Computed values

Compound, Space group, Case, Method, Strain-induced change in total energy [meV/atom], Applied uniaxial stress (σ > 0 for tension) [GPa]
NiRuSi₂, "P2₁, No. 4", +2% uniaxial strain along [010], MACE-MPA-0 (machine-learned potential), 2.932, 3.770
GaInN₂, "Pmn2₁, No. 31", -1% uniaxial strain along [010], MACE-MPA-0 (machine-learned potential), 0.793, -1.829